Relaxed structures from a DFT study of Mo on Mg's site in Mg3CdTe4 (P-43m)

They can include metastable forms and reference structures, such as a clean host or a free molecule. Learned potentials proposed many of the starting structures, and made any amorphous part.

A periodic cell (Cd6Mg17MoTe24, charge +4), relaxed in r2SCAN+rVV10 with forces of up to 0.23 eV/Å left:
48
Lattice="6.4584 -6.4584 6.4584 6.4584 -6.4584 -6.4584 6.4584 12.9167 0" pbc="T T T"
Te 11.326 -1.694 -4.786
Te 7.912 -4.73 -4.705
Te 8.071 1.649 -4.739
Te 11.312 4.803 -4.739
Mg 9.815 0.06 -3.34
Mg 9.567 6.391 -3.34
Mo 6.466 -3.223 -3.215
Mg 12.941 3.13 -3.226
Mg 9.782 -6.552 -3.132
Te 11.307 -4.82 -1.669
Te 4.988 -4.727 -1.734
Te 7.932 -1.733 -1.732
Te 4.811 1.664 -1.656
Te 14.567 4.791 -1.654
Te 14.6 -1.64 -1.6
Te 11.292 1.593 -1.621
Te 8.089 4.857 -1.623
Cd 13.126 -6.294 -0.134
Mg 16.076 3.103 -0.061
Mg 9.687 3.223 -0.069
Mg 3.309 3.35 -0.056
Mg 16.152 -3.234 0.039
Cd 12.96 -0.012 -0.019
Cd 6.43 6.458 -0.015
Mg 9.809 -3.305 0.055
Cd 6.324 0.17 0.132
Cd 13.055 6.275 0.135
Mg 9.565 9.765 0.055
Te 8.108 -4.819 1.592
Te 4.813 -1.648 1.599
Te 11.271 -1.594 1.597
Te 8.16 1.609 1.604
Te 11.213 4.843 1.601
Te 8.105 8.054 1.6
Te 11.463 -8.193 1.744
Te 14.517 1.688 1.667
Mg 6.464 -3.236 3.196
Mg 12.894 -3.133 3.227
Mg 9.711 -0.005 3.241
Mg 6.576 3.222 3.229
Mg 12.795 3.222 3.22
Mg 9.666 6.46 3.24
Mg 9.596 -6.372 3.327
Te 4.849 -4.803 4.805
Te 8.078 -1.667 4.805
Te 14.523 4.806 4.777
Te 11.244 1.626 4.862
Cd 12.718 6.28 6.321

A periodic cell (Cd6Mg17MoTe24, charge +2, atomic moments summing to 1.7 μB), relaxed in r2SCAN+rVV10 with forces of up to 0.21 eV/Å left:
48
Lattice="6.4584 -6.4584 6.4584 6.4584 -6.4584 -6.4584 6.4584 12.9167 0" pbc="T T T"
Te 7.995 -4.775 -4.762
Te 11.322 -1.655 -4.808
Te 8.085 1.656 -4.782
Te 11.294 4.795 -4.783
Mg 9.736 0.017 -3.302
Mg 9.646 6.439 -3.302
Mg 9.71 -6.494 -3.161
Mo 6.457 -3.227 -3.22
Mg 12.936 3.165 -3.23
Te 4.918 -4.774 -1.685
Te 8.004 -1.688 -1.686
Te 11.304 -4.848 -1.63
Te 14.577 -1.649 -1.633
Te 11.28 1.595 -1.64
Te 4.804 1.671 -1.625
Te 14.574 4.782 -1.626
Te 8.11 4.854 -1.643
Cd 13.041 -6.401 -0.046
Mg 9.736 -3.289 0.022
Mg 3.187 -3.173 0.02
Mg 16.15 -3.236 0.011
Cd 19.257 -0.068 -0.045
Cd 12.938 -0.019 -0.023
Mg 16.129 3.143 -0.002
Mg 9.69 3.222 -0.048
Mg 3.25 3.31 -0.001
Cd 6.453 6.464 -0.021
Cd 6.543 -6.543 0.052
Cd 6.375 0.072 0.051
Te 8.113 -4.84 1.631
Te 4.808 -1.627 1.636
Te 11.268 -1.623 1.6
Te 8.122 1.611 1.597
Te 14.515 1.651 1.649
Te 11.252 4.838 1.597
Te 8.115 8.077 1.598
Te 11.378 -8.143 1.692
Mg 6.462 -3.234 3.217
Mg 12.902 -3.171 3.231
Mg 9.707 0.004 3.218
Mg 6.512 3.204 3.227
Mg 12.862 3.245 3.225
Mg 9.674 6.451 3.22
Mg 9.666 -6.427 3.298
Te 4.827 -4.821 4.804
Te 8.098 -1.644 4.801
Te 11.268 1.634 4.83
Te 14.53 4.838 4.825

A periodic cell (Cd6Mg17MoTe24), relaxed in r2SCAN+rVV10 with forces of up to 0.17 eV/Å left:
48
Lattice="6.4584 -6.4584 6.4584 6.4584 -6.4584 -6.4584 6.4584 12.9167 0" pbc="T T T"
Cd 6.47 -6.43 -6.447
Te 8.058 -4.757 -4.778
Te 11.307 -1.616 -4.838
Te 8.092 1.653 -4.828
Te 11.305 4.826 -4.824
Mg 9.689 0.005 -3.259
Mg 9.712 6.478 -3.257
Mg 9.681 -6.448 -3.213
Mo 6.472 -3.205 -3.246
Mg 12.937 3.221 -3.236
Te 4.886 -4.747 -1.704
Te 8.054 -1.676 -1.697
Te 8.121 4.848 -1.654
Te 8.105 -8.099 -1.625
Te 11.292 -4.819 -1.633
Te 14.565 -1.635 -1.648
Te 11.282 1.625 -1.648
Te 4.828 1.66 -1.624
Mg 9.704 -9.697 0.006
Cd 12.921 -6.46 0.001
Cd 6.457 -6.433 -0.031
Mg 3.249 -3.198 -0.012
Mg 9.68 -3.239 -0.004
Mg 16.158 -3.219 0
Cd 6.469 -0.008 -0.023
Cd 12.924 -0.003 -0.017
Mg 9.698 3.237 -0.017
Mg 3.229 3.265 -0.003
Cd 6.478 6.477 -0.024
Te 8.099 -4.83 1.636
Te 4.823 -1.609 1.637
Te 11.276 -1.625 1.615
Te 8.1 1.638 1.609
Te 14.545 1.638 1.627
Te 11.287 4.841 1.612
Te 8.121 8.101 1.61
Te 11.333 -8.125 1.68
Mg 9.704 -6.444 3.246
Mg 6.463 -3.219 3.221
Mg 12.919 -3.205 3.223
Mg 9.695 0.017 3.213
Mg 6.468 3.228 3.216
Mg 12.922 3.255 3.218
Mg 9.697 6.464 3.219
Te 8.094 -8.071 4.827
Te 4.832 -4.818 4.814
Te 8.099 -1.616 4.806
Te 11.29 1.651 4.81

A periodic cell (Cd6Mg17MoTe24, atomic moments summing to 1.6 μB), relaxed in r2SCAN+rVV10 with forces of up to 0.16 eV/Å left:
48
Lattice="6.4584 -6.4584 6.4584 6.4584 -6.4584 -6.4584 6.4584 12.9167 0" pbc="T T T"
Cd 6.461 -6.4 -6.389
Te 8.099 1.618 -4.816
Te 11.28 4.842 -4.803
Te 8.199 -4.857 -4.743
Mo 6.455 -3.247 -3.346
Mg 9.709 -0.018 -3.259
Mg 9.777 -6.515 -3.183
Mg 6.458 3.216 -3.233
Mg 12.919 3.232 -3.226
Mg 9.663 6.482 -3.248
Te 4.84 -4.76 -1.717
Te 8.098 -1.726 -1.734
Te 11.277 -11.256 -1.598
Te 8.083 -8.075 -1.633
Te 11.338 -4.847 -1.616
Te 14.57 -1.647 -1.635
Te 4.834 1.609 -1.633
Te 11.278 1.62 -1.644
Te 8.104 4.821 -1.649
Cd 6.41 -6.408 -0.063
Cd 6.509 -0.063 -0.073
Mg 9.7 -3.275 -0.018
Mg 3.217 -3.201 -0.025
Mg 16.154 -3.233 0.02
Cd 12.902 -0.029 -0.013
Mg 3.278 3.232 0.007
Mg 9.693 3.225 -0.005
Mg 16.104 3.241 0.021
Cd 6.489 6.471 -0.014
Cd 12.9 -6.518 0.07
Te 8.058 -4.813 1.61
Te 11.264 -1.658 1.63
Te 4.856 -1.649 1.602
Te 8.105 1.593 1.601
Te 14.503 1.64 1.63
Te 4.875 4.818 1.633
Te 11.273 4.85 1.613
Te 8.114 8.107 1.635
Te 11.206 -8.065 1.714
Mg 6.458 -3.229 3.234
Mg 9.679 -0.018 3.241
Mg 6.497 3.195 3.221
Mg 12.883 3.255 3.227
Mg 9.704 6.469 3.244
Mg 9.605 -6.414 3.259
Te 11.276 1.63 4.827
Te 8.094 -1.656 4.855
Te 14.494 4.856 4.853

A periodic cell (Cd6Mg17MoTe24, charge -2, atomic moments summing to 3.3 μB), relaxed in r2SCAN+rVV10:
48
Lattice="6.4584 -6.4584 6.4584 6.4584 -6.4584 -6.4584 6.4584 12.9167 0" pbc="T T T"
Te 8.134 -4.8 -4.825
Te 11.275 -1.62 -4.842
Te 11.309 4.817 -4.849
Mg 9.671 -6.448 -3.25
Mo 6.469 -3.218 -3.207
Mg 12.897 -3.189 -3.226
Mg 9.668 0.011 -3.236
Mg 6.458 3.201 -3.236
Mg 12.928 3.24 -3.234
Mg 9.722 6.443 -3.235
Te 11.256 -4.775 -1.664
Te 8.112 4.793 -1.655
Te 8.117 11.226 -1.667
Te 8.144 -1.61 -1.63
Te 14.556 -1.636 -1.625
Te 4.824 1.626 -1.649
Te 11.279 1.648 -1.644
Te 14.547 4.823 -1.642
Te 11.253 8.076 -1.645
Mg 9.701 -9.671 -0.015
Cd 12.828 -6.477 -0.021
Mg 3.269 -3.249 -0.006
Mg 9.649 -3.223 0.007
Mg 16.153 -3.235 0.013
Cd 0.103 0.017 -0.005
Cd 6.504 -0.009 -0.01
Cd 12.893 -0.002 0.01
Mg 3.223 3.214 -0.021
Mg 9.689 3.22 0.018
Cd 6.502 6.444 -0.002
Cd 12.852 6.447 -0.009
Te 11.253 -8.103 1.626
Te 8.074 -4.835 1.638
Te 14.534 -4.832 1.604
Te 4.827 -1.632 1.641
Te 14.566 1.619 1.624
Te 11.272 -1.644 1.656
Te 8.095 1.675 1.685
Te 11.268 4.772 1.692
Te 8.11 8.087 1.651
Mg 9.694 -6.474 3.202
Mg 6.455 -3.232 3.218
Mg 9.675 -0.007 3.237
Mg 12.937 3.184 3.234
Mg 9.704 6.463 3.251
Te 4.842 -4.83 4.829
Te 8.081 -1.632 4.817
Te 11.286 1.621 4.829

A periodic cell (Cd6Mg17MoTe24, charge -1, atomic moments summing to 3.8 μB), relaxed in r2SCAN+rVV10:
48
Lattice="6.4584 -6.4584 6.4584 6.4584 -6.4584 -6.4584 6.4584 12.9167 0" pbc="T T T"
Te 8.124 -4.853 -4.883
Te 11.278 -1.606 -4.838
Te 11.298 4.835 -4.849
Mg 9.675 -6.436 -3.258
Mo 6.471 -3.221 -3.23
Mg 12.911 -3.186 -3.235
Mg 9.672 0.018 -3.225
Mg 12.925 3.254 -3.239
Mg 9.72 6.466 -3.224
Te 11.263 -4.774 -1.67
Te 8.1 -8.085 -1.644
Te 8.126 -1.567 -1.597
Te 14.562 -1.611 -1.635
Te 4.832 1.65 -1.643
Te 11.292 1.658 -1.64
Te 8.103 4.819 -1.645
Te 11.266 8.05 -1.596
Mg 9.713 -9.662 -0.008
Cd 12.873 -6.432 -0.037
Mg 3.266 -3.236 -0.011
Mg 9.667 -3.198 -0.011
Mg 16.156 -3.219 -0.005
Cd 0.059 -0.01 -0.04
Cd 6.478 0.022 0.002
Cd 12.917 0.018 -0.003
Mg 3.221 3.23 -0.007
Mg 9.697 3.241 0.006
Cd 6.481 6.459 -0.004
Cd 12.913 6.457 -0.002
Te 11.269 -8.045 1.58
Te 8.095 -4.814 1.629
Te 14.55 -4.813 1.607
Te 4.835 -1.622 1.633
Te 11.296 -1.622 1.635
Te 14.575 1.631 1.619
Te 8.098 8.103 1.634
Te 8.101 1.672 1.656
Te 11.291 4.812 1.655
Mg 9.715 -6.455 3.199
Mg 6.468 -3.218 3.218
Mg 12.925 -3.233 3.22
Mg 9.69 0.007 3.222
Mg 12.938 3.209 3.22
Mg 9.704 6.477 3.224
Te 8.13 -8.121 4.785
Te 4.841 -4.822 4.817
Te 8.095 -1.612 4.814
Te 11.293 1.632 4.823

A periodic cell (Cd6Mg17MoTe24, charge +1, atomic moments summing to 2.5 μB), relaxed in r2SCAN+rVV10 with forces of up to 0.19 eV/Å left:
48
Lattice="6.4584 -6.4584 6.4584 6.4584 -6.4584 -6.4584 6.4584 12.9167 0" pbc="T T T"
Cd 6.411 -6.408 -6.389
Te 8.108 1.625 -4.792
Te 11.278 4.834 -4.788
Te 8.212 -4.834 -4.744
Mo 6.46 -3.248 -3.347
Mg 9.741 -0.023 -3.282
Mg 9.637 6.474 -3.278
Mg 9.803 -6.53 -3.163
Mg 12.915 3.204 -3.23
Te 4.815 -4.7 -1.713
Te 8.083 -1.757 -1.728
Te 11.276 -11.255 -1.605
Te 8.089 -8.089 -1.645
Te 11.364 -4.883 -1.589
Te 14.575 -1.653 -1.638
Te 4.834 1.626 -1.649
Te 11.274 1.604 -1.642
Te 8.109 4.839 -1.645
Cd 6.456 -6.425 -0.061
Cd 6.459 -0.04 -0.059
Mg 9.745 -3.296 -0.001
Mg 16.155 -3.233 0.015
Cd 12.915 -0.031 -0.024
Mg 9.69 3.222 -0.02
Mg 16.078 3.197 0.005
Mg 3.313 3.263 -0.004
Cd 6.475 6.475 -0.021
Mg 9.618 9.754 0.011
Cd 12.973 -6.517 0.073
Te 8.063 -4.806 1.602
Te 4.854 -1.655 1.604
Te 11.267 -1.644 1.619
Te 8.111 1.573 1.577
Te 14.48 1.65 1.641
Te 4.904 4.801 1.644
Te 11.265 4.877 1.577
Te 8.107 8.092 1.63
Te 11.186 -8.088 1.734
Mg 6.46 -3.231 3.24
Mg 12.921 -3.21 3.221
Mg 9.686 -0.014 3.235
Mg 6.521 3.169 3.226
Mg 12.856 3.276 3.222
Mg 9.696 6.465 3.24
Mg 9.575 -6.389 3.294
Te 8.106 -1.666 4.85
Te 11.269 1.636 4.823
Te 14.469 4.876 4.862

A periodic cell (Cd6Mg17MoTe24, charge +3, atomic moments summing to 0.9 μB), relaxed in r2SCAN+rVV10 with forces of up to 0.24 eV/Å left:
48
Lattice="6.4584 -6.4584 6.4584 6.4584 -6.4584 -6.4584 6.4584 12.9167 0" pbc="T T T"
Te 11.317 -1.675 -4.791
Te 8.072 1.659 -4.763
Te 11.309 4.793 -4.762
Te 7.978 -4.724 -4.734
Mg 9.764 0.041 -3.319
Mg 9.617 6.411 -3.317
Mg 9.732 -6.529 -3.154
Mo 6.457 -3.224 -3.216
Mg 12.94 3.143 -3.225
Te 11.3 -4.839 -1.657
Te 4.927 -4.722 -1.705
Te 7.992 -1.738 -1.702
Te 14.595 -1.642 -1.616
Te 11.286 1.587 -1.629
Te 4.8 1.678 -1.633
Te 14.579 4.773 -1.636
Te 8.093 4.862 -1.63
Cd 13.081 -6.344 -0.088
Mg 9.688 3.225 -0.069
Mg 9.767 -3.303 0.034
Mg 16.152 -3.236 0.031
Cd 12.952 -0.019 -0.013
Mg 16.119 3.118 -0.025
Mg 3.263 3.332 -0.02
Cd 6.438 6.466 -0.01
Mg 9.612 9.757 0.033
Cd 6.346 0.13 0.089
Cd 13.03 6.317 0.084
Te 8.107 -4.839 1.611
Te 4.813 -1.633 1.616
Te 11.267 -1.617 1.598
Te 8.149 1.61 1.595
Te 11.229 4.842 1.593
Te 8.113 8.072 1.597
Te 11.39 -8.192 1.715
Te 14.524 1.67 1.667
Mg 6.465 -3.234 3.202
Mg 12.895 -3.151 3.233
Mg 9.711 -0.004 3.228
Mg 6.549 3.214 3.228
Mg 12.825 3.236 3.221
Mg 9.671 6.46 3.227
Mg 9.645 -6.396 3.308
Te 4.847 -4.818 4.8
Te 8.082 -1.649 4.8
Te 11.255 1.631 4.845
Te 14.533 4.826 4.796
Cd 12.76 6.33 6.369

A periodic cell (Cd12Mg35MoTe48, charge +2, atomic moments summing to 1.7 μB), relaxed in r2SCAN+rVV10:
96
Lattice="6.4584 12.9167 6.4584 6.4584 6.4584 -12.9167 -6.4584 12.9167 -6.4584" pbc="T T T"
Te 1.522 21.08 -17.669
Mg 3.259 19.348 -16.082
Te 1.629 17.721 -14.558
Te 4.818 14.539 -14.544
Te 4.794 27.439 -14.542
Mg 3.238 16.144 -12.897
Mg 3.258 22.541 -12.885
Cd 0.088 19.318 -12.846
Te 1.651 14.529 -11.273
Te 8.09 14.576 -11.259
Te -1.643 17.749 -11.292
Te 4.815 17.758 -11.285
Te 1.628 21.024 -11.255
Te 8.089 21.026 -11.282
Te 4.807 24.194 -11.3
Te 4.949 11.209 -11.201
Mo 6.459 9.679 -9.677
Mg 0.001 16.142 -9.679
Mg 6.458 16.197 -9.682
Mg 3.235 19.373 -9.662
Mg 6.458 22.609 -9.682
Mg 3.228 25.811 -9.674
Mg 6.458 29.021 -9.685
Mg 3.204 12.943 -9.62
Mg -0.005 22.602 -9.637
Te 4.929 8.165 -8.153
Te 7.972 11.212 -8.16
Te 1.62 11.278 -8.099
Te -1.659 14.55 -8.076
Te 4.825 14.579 -8.105
Te 1.622 17.741 -8.09
Te 8.101 17.761 -8.082
Te 4.819 21.026 -8.09
Te 1.633 24.197 -8.077
Te 8.11 24.202 -8.066
Te 4.819 27.457 -8.092
Mg 9.676 16.146 -6.469
Mg -3.197 16.208 -6.48
Cd 12.822 19.319 -6.522
Cd 0.012 19.39 -6.45
Cd 6.442 19.384 -6.465
Mg 9.657 22.547 -6.478
Mg 3.227 29.052 -6.467
Mg 3.197 9.757 -6.426
Cd 0.005 12.934 -6.447
Cd 6.364 12.988 -6.391
Mg 3.227 16.172 -6.446
Mg 3.217 22.597 -6.444
Cd 6.445 25.825 -6.448
Te 1.649 8.096 -4.846
Te -1.651 11.302 -4.824
Te 4.829 11.27 -4.803
Te 1.655 14.547 -4.83
Te 8.108 14.532 -4.834
Te -1.623 17.729 -4.812
Te 4.837 17.746 -4.82
Te 11.285 17.723 -4.81
Te 1.624 21.015 -4.798
Te 8.083 21.023 -4.811
Te 4.812 24.199 -4.817
Mg -3.202 19.395 -3.29
Mg 9.658 19.354 -3.291
Mg 3.235 6.474 -3.228
Mg 0.004 9.695 -3.234
Mg 3.23 12.927 -3.209
Mg 0.033 16.14 -3.229
Mg 6.471 16.154 -3.234
Mg 3.227 19.37 -3.231
Mg -0.022 22.599 -3.216
Mg 6.425 22.604 -3.227
Mg 3.218 25.832 -3.235
Te 1.631 4.812 -1.647
Te 4.807 8.087 -1.615
Te 1.629 11.282 -1.637
Te -1.628 14.56 -1.643
Te 4.84 14.561 -1.645
Te 1.64 17.736 -1.637
Te 8.12 17.763 -1.638
Te 4.811 21.013 -1.634
Te 1.632 24.207 -1.611
Cd 0.094 6.531 -0.058
Mg 3.235 9.711 0.003
Cd 0.014 12.92 0.01
Cd 6.45 12.919 0.001
Mg 3.233 16.14 -0.011
Cd 0.013 19.364 -0.002
Cd 6.446 19.379 -0.012
Mg 3.227 22.594 0.009
Te 4.823 11.287 1.647
Te 8.099 14.552 1.63
Te 4.823 17.742 1.621
Te 1.642 20.999 1.64
Mg 3.215 12.92 3.212
Mg 6.458 16.146 3.189
Mg 3.231 19.356 3.222
Te 4.822 14.572 4.807

A periodic cell (Cd12Mg35MoTe48, atomic moments summing to 1.6 μB), relaxed in r2SCAN+rVV10 with forces of up to 0.11 eV/Å left:
96
Lattice="6.4584 12.9167 6.4584 6.4584 6.4584 -12.9167 -6.4584 12.9167 -6.4584" pbc="T T T"
Cd 0.052 19.395 -19.317
Te 1.711 20.992 -17.65
Mg 0.006 16.14 -16.138
Mg 3.22 25.781 -16.144
Te 4.806 27.44 -14.551
Te 1.628 17.724 -14.524
Cd 0.001 12.919 -12.916
Cd 6.445 12.904 -12.873
Mg -3.225 16.142 -12.915
Mg 3.24 16.134 -12.908
Cd -0.026 19.415 -12.941
Mg 3.246 22.56 -12.923
Te 4.724 11.308 -11.265
Te 8.106 14.539 -11.262
Te 1.613 14.57 -11.278
Te 4.84 17.728 -11.276
Te -1.647 17.756 -11.29
Te 1.645 20.996 -11.273
Te 4.824 24.184 -11.292
Mo 6.448 9.717 -9.858
Mg 3.258 6.488 -9.694
Mg 6.472 16.141 -9.675
Mg -0.017 16.17 -9.686
Mg 3.235 19.36 -9.69
Mg 0.007 22.595 -9.69
Mg 6.461 22.598 -9.694
Mg 3.232 25.819 -9.694
Mg 3.169 12.96 -9.636
Te 4.914 8.205 -8.179
Te 8.047 11.135 -8.164
Te 1.605 11.283 -8.076
Te 4.842 14.542 -8.083
Te -1.64 14.552 -8.092
Te 1.645 17.733 -8.086
Te 8.106 17.741 -8.084
Te 4.822 21.007 -8.099
Te 11.311 21.009 -8.056
Te 1.637 24.193 -8.091
Te 8.086 24.201 -8.103
Te 4.82 27.459 -8.097
Cd 0.017 6.449 -6.457
Mg 3.247 9.702 -6.478
Cd 6.498 12.852 -6.504
Mg 3.247 16.14 -6.453
Cd 0.027 19.388 -6.456
Cd 6.452 19.371 -6.464
Mg 3.232 22.6 -6.459
Mg 9.653 22.584 -6.471
Mg -3.221 9.678 -6.449
Cd -0.013 12.931 -6.434
Mg -3.204 16.147 -6.435
Mg 9.698 16.141 -6.449
Te 1.672 8.079 -4.837
Te -1.607 11.247 -4.81
Te 4.836 11.275 -4.826
Te 1.657 14.544 -4.815
Te 8.099 14.522 -4.845
Te -1.598 17.74 -4.819
Te 4.834 17.735 -4.816
Te 11.291 17.739 -4.816
Te 1.649 21.016 -4.805
Te 8.076 21.007 -4.816
Te 4.822 24.199 -4.827
Mg 0.013 3.227 -3.208
Mg 3.228 6.444 -3.203
Mg -3.213 6.45 -3.223
Mg 0.038 9.656 -3.22
Mg -3.163 12.853 -3.162
Mg 3.253 12.905 -3.225
Mg 0.028 16.138 -3.221
Mg 6.488 16.136 -3.243
Mg 3.239 19.365 -3.221
Mg 0 22.594 -3.207
Mg 6.445 22.604 -3.224
Mg 3.228 25.825 -3.225
Te 1.634 4.816 -1.596
Te -1.619 8.079 -1.624
Te 4.833 8.089 -1.627
Te 1.663 11.265 -1.627
Te -1.578 14.528 -1.615
Te 4.846 14.554 -1.638
Te 1.652 17.733 -1.619
Te 8.12 17.75 -1.647
Te 4.828 20.999 -1.625
Te 1.64 24.196 -1.618
Mg 3.247 9.676 0.02
Cd 0.051 12.898 0.031
Cd 6.468 12.916 0.005
Mg 3.253 16.138 0.008
Cd 0.009 19.372 0.008
Te 4.84 11.28 1.648
Te 8.098 14.553 1.643
Te 4.845 17.734 1.643
Te 1.645 21.002 1.646
Te 1.672 14.548 1.66
Mg 3.264 12.915 3.26

A periodic cell (Cd12Mg35MoTe48, charge -1, atomic moments summing to 3.8 μB), relaxed in r2SCAN+rVV10:
96
Lattice="6.4584 12.9167 6.4584 6.4584 6.4584 -12.9167 -6.4584 12.9167 -6.4584" pbc="T T T"
Mg 3.229 12.917 -16.141
Mg 0.002 16.161 -16.146
Te 4.806 21.012 -14.559
Te 1.635 17.744 -14.547
Mg 3.248 9.702 -12.909
Cd 0.012 12.924 -12.92
Cd 6.431 12.909 -12.913
Mg 3.225 16.144 -12.925
Cd -0.028 19.382 -12.927
Cd 6.441 19.384 -12.926
Mg 3.206 22.623 -12.93
Cd 6.448 25.843 -12.917
Te 4.801 11.307 -11.317
Te 1.637 14.558 -11.279
Te -1.637 17.724 -11.264
Te 4.825 17.734 -11.281
Te 1.637 21.002 -11.287
Te 8.09 21.004 -11.281
Te 4.826 24.197 -11.28
Mg 3.245 6.458 -9.669
Mg 0.018 9.689 -9.688
Mo 6.46 9.684 -9.685
Mg -3.222 12.912 -9.686
Mg 3.25 12.899 -9.71
Mg 9.669 12.904 -9.673
Mg 0.001 16.138 -9.687
Mg 6.456 16.127 -9.69
Mg 3.224 19.372 -9.694
Mg 9.687 19.369 -9.684
Mg 6.455 22.606 -9.69
Mg 3.231 25.839 -9.694
Te 4.791 8.059 -8.067
Te 1.649 11.281 -8.095
Te 8.116 11.318 -8.062
Te -1.625 14.547 -8.1
Te 4.817 14.548 -8.092
Te 1.632 17.74 -8.092
Te 8.086 17.731 -8.093
Te 4.823 21.004 -8.095
Te 1.634 24.198 -8.1
Te 8.088 24.194 -8.102
Te 4.824 27.473 -8.094
Mg 3.23 3.234 -6.454
Mg -3.227 9.692 -6.461
Mg 3.246 9.665 -6.471
Cd -6.431 12.925 -6.453
Cd 0.005 12.909 -6.469
Cd 6.481 12.914 -6.465
Mg -3.246 16.125 -6.455
Mg 3.229 16.14 -6.464
Mg 9.691 16.144 -6.451
Cd -0.015 19.368 -6.459
Mg 3.234 22.607 -6.463
Cd 0.007 6.465 -6.45
Cd 6.47 19.381 -6.449
Te -4.793 14.522 -4.856
Te 1.636 8.095 -4.81
Te -1.624 11.277 -4.831
Te 4.822 11.285 -4.831
Te 1.631 14.554 -4.824
Te 8.091 14.572 -4.802
Te -1.647 17.738 -4.828
Te 4.817 17.743 -4.825
Te 11.284 17.742 -4.83
Te 1.638 21.004 -4.835
Te 8.106 21.007 -4.82
Te 4.833 24.198 -4.829
Mg -3.248 12.92 -3.253
Mg -0.001 3.228 -3.215
Mg 3.225 6.447 -3.228
Mg -0.001 9.69 -3.236
Mg 6.458 9.686 -3.25
Mg 3.224 12.906 -3.239
Mg -0.019 16.144 -3.234
Mg 6.449 16.151 -3.219
Mg 3.227 19.375 -3.226
Mg 0.005 22.599 -3.241
Te -1.64 8.112 -1.655
Te 1.642 24.18 -1.658
Te 1.633 4.826 -1.632
Te 4.823 8.098 -1.644
Te 1.63 11.284 -1.632
Te 4.809 14.547 -1.636
Te 1.626 17.738 -1.636
Te 8.081 17.735 -1.627
Te -1.633 21.022 -1.647
Te 4.827 21.012 -1.639
Mg 3.223 9.681 -0.002
Cd 6.461 12.921 -0.003
Mg 3.223 16.147 0.003
Te 1.637 8.089 1.629
Te 4.824 11.28 1.626
Te 8.094 14.55 1.639
Te 4.822 17.738 1.636
Te 1.637 21.013 1.636
Te 4.819 14.543 4.82

A periodic cell (Cd12Mg35MoTe48, charge +1, atomic moments summing to 2.5 μB), relaxed in r2SCAN+rVV10:
96
Lattice="6.4584 12.9167 6.4584 6.4584 6.4584 -12.9167 -6.4584 12.9167 -6.4584" pbc="T T T"
Cd 0.031 19.393 -19.333
Te 1.746 21.004 -17.619
Mg 0.022 16.13 -16.132
Te 4.851 14.513 -14.495
Te 1.645 17.735 -14.543
Te 4.83 27.447 -14.523
Cd 0.022 19.408 -12.95
Cd -0.003 12.919 -12.911
Mg -3.219 16.14 -12.915
Mg 3.251 16.148 -12.894
Mg 3.273 22.542 -12.901
Te 1.624 14.569 -11.282
Te 4.845 17.741 -11.27
Te -1.629 17.782 -11.317
Te 1.63 21.012 -11.283
Te 4.823 24.193 -11.294
Te 4.77 11.284 -11.185
Te 8.112 14.547 -11.242
Mo 6.467 9.677 -9.809
Mg -3.217 12.915 -9.685
Mg 0.001 16.181 -9.693
Mg 6.478 16.167 -9.667
Mg 3.24 19.373 -9.688
Mg 0.019 22.604 -9.664
Mg 6.468 22.602 -9.683
Mg 3.247 25.822 -9.677
Mg 3.156 12.988 -9.609
Te 4.866 8.212 -8.181
Te 8.064 11.151 -8.18
Te 1.603 11.29 -8.081
Te -1.623 14.554 -8.09
Te 4.848 14.557 -8.085
Te 1.653 17.738 -8.086
Te 8.119 17.749 -8.074
Te 4.825 21.014 -8.096
Te 1.651 24.201 -8.084
Te 8.102 24.208 -8.082
Te 4.831 27.469 -8.092
Te 11.324 21.029 -8.045
Cd 0.006 6.45 -6.454
Cd 6.465 12.893 -6.481
Cd 6.452 19.371 -6.468
Mg 3.239 22.603 -6.452
Mg 9.655 22.58 -6.461
Mg -3.21 9.668 -6.439
Mg 3.207 9.748 -6.435
Cd 0.005 12.935 -6.424
Mg -3.158 16.173 -6.446
Mg 3.249 16.154 -6.44
Mg 9.713 16.158 -6.444
Cd 0.039 19.391 -6.449
Te 8.12 14.516 -4.851
Te 1.671 8.074 -4.828
Te -1.593 11.242 -4.805
Te 4.857 11.277 -4.821
Te 1.666 14.546 -4.811
Te -1.577 17.738 -4.803
Te 4.843 17.745 -4.813
Te 11.32 17.751 -4.797
Te 1.655 21.021 -4.796
Te 8.07 21.016 -4.82
Te 4.827 24.201 -4.822
Mg 9.674 19.378 -3.27
Mg 0.018 3.224 -3.226
Mg -3.203 6.452 -3.212
Mg 3.249 6.456 -3.203
Mg 0.04 9.651 -3.189
Mg 3.26 12.917 -3.213
Mg 0.056 16.144 -3.208
Mg 6.482 16.135 -3.243
Mg -3.182 19.364 -3.243
Mg 3.245 19.371 -3.217
Mg 0.014 22.605 -3.2
Mg 6.439 22.606 -3.224
Mg -3.099 12.835 -3.131
Te 1.647 4.801 -1.6
Te 4.842 8.09 -1.618
Te 1.669 11.271 -1.618
Te -1.562 14.542 -1.609
Te 4.853 14.559 -1.627
Te 1.664 17.742 -1.61
Te 8.122 17.749 -1.639
Te 4.834 21.004 -1.624
Te 1.657 24.215 -1.59
Cd 0.058 6.441 0.048
Mg 3.262 9.685 0.026
Cd 0.059 12.902 0.044
Cd 6.476 12.915 0.008
Mg 3.257 16.144 0.017
Cd 0.034 19.369 0.022
Te 8.11 14.552 1.643
Te 4.85 11.287 1.66
Te 1.675 14.558 1.669
Te 4.848 17.74 1.652
Te 1.661 21.005 1.661
Mg 3.266 12.923 3.262
